According to r2SCAN + Kubo-Greenwood on PBEsol geometries, randomly distributed Si vacancies in Co<sub>2</sub>Si (dicobalt silicide) (space group #62) (defect concentration 9% on the Si sublattice, 3.1 per 100 sites overall, FM starting configuration, frozen lattice, orientationally averaged) (remark: may be somewhat high, as the method gives the perfect crystal a resistivity too; unreliable and perhaps mostly an artifact, as the method gives even the perfect crystal a sizable resistivity; the host has few or slow carriers, so it may be off severalfold; any ferromagnetism of this host is weak, and may not be real; this functional tends to overestimate metals' moments) has a residual resistivity ρ_↑ of the spin channel parallel to the initial magnetic moments of 99 micro-ohm cm and a single-spin-channel residual resistivity ρ<sub>0</sub> (spin antiparallel to the initial magnetisation) of 370 micro-ohm cm.
At the r2SCAN level, an O atom (of a hydroxyl; neighbours Ga at 1.88 Å (which has 4 O), Zn at 1.99 Å (4 O); H at 0.985 Å; 0.99 Å from the defect) at interstitial H (charge -1; as a hydroxyl; nearest metals Zn at 2.4 Å, Ga at 2.5 Å, Ga at 2.6 Å, Zn at 2.6 Å and Ga at 2.9 Å) in Ga-Zn-O in the amorphous phase (Ga:Zn at. ratio 1:1) (remark: such values missed their lab check; a learned potential made the glass; metals trap two of the electrons) shows a ¹⁷O quadrupole coupling constant (C_Q) of 6.62 MHz and an EFG tensor asymmetry of 0.76.
At the r2SCAN level, Sc diffusion along the symmetric tilt grain boundary of hcp Ru with boundary plane (10-11) and tilt axis [1-210] (remark: this method missed its lab check) shows a solute segregation energy from the preferred site in bulk ruthenium (negative for binding) of -0.47 eV.
According to RPBE//rev-vdW-DF2, HCOOH_ad on the iridium (211) facet already bearing Cp ligands at a surface density of 1.6 nm⁻² (periodic surface cell of 1.82 square nanometres) (remark: the same calculation in rev-vdW-DF2 missed its lab check on clean surfaces) has an adsorption energy (negative values indicate binding) of -0.32 eV.
According to r2SCAN, Co diffusion along the coincidence interface of Cu(111) with N-terminated WC-type TaN(0001) (matched at 4:3 surface cells, rotated by 30°, TaN strained by -0.6% and -0.6%) (remark: this method missed its lab check; an idealized interface) has a migration energy of the substitutional cobalt–copper vacancy complex along [-101] of 0.82 eV and a migration energy of the substitutional cobalt–copper vacancy complex along [1-21] of 0.82 eV.
According to r2SCAN+rVV10, an unsupported 6-cation-layer Hf<sub>0.5</sub>Zr<sub>0.5</sub>O<sub>2</sub> (100) slab cleaved from the centrosymmetric orthorhombic Pbcn phase (indexed with a = 4.9 Å, b = 5.7 Å, c = 5.2 Å, alternating Hf/Zr layers, coverage of 1 HF per 30 Å² surface cell on each side) (remark: not checked against measurements; sensitive to the arrangement of H; the k-mesh can miss a band edge) has an electron affinity from the bulk CBM, averaged over both surfaces of 3.06 eV.
At the r2SCAN+rVV10 level, the band of the Si-Si stretch of SiH3 bonded to Si (mixed with the motion of the slab's own bonds; one mode per cell) at the reacting site after the step Si2H6(g) → Si2H5* + H* (at the two atoms of one dimer (bare Si and bare Si)) on otherwise H-covered Si(001)-2×1 (2.4 nm² cell) (remark: the product may have lower forms) shows a proportion of the band due to the named motion of 52 %.
At the HSE06 on r2SCAN+rVV10 geometries level, perovskite SrTiO<sub>3</sub> with 4 Sr replaced by Pb in a supercell of 8 formula units (one SQS supercell, lattice and ions fully relaxed) (remark: not checked against measurements) shows an energy measured from the phase-separated perovskites 0.5 SrTiO<sub>3</sub> + 0.5 PbTiO<sub>3</sub> of 33.9 meV per formula unit.